A sheet of Ni5AsTe2 [I4/mmm] (2 layers) was studied in HSE06+D3(BJ) (remark: doubtful), where its E_vac − E_F equals 4.47 eV. Within r2SCAN, the (001) surface of YGe [I41/amd] (16.0 Å film) is found to have an E_vac − E_F of 2.58 eV.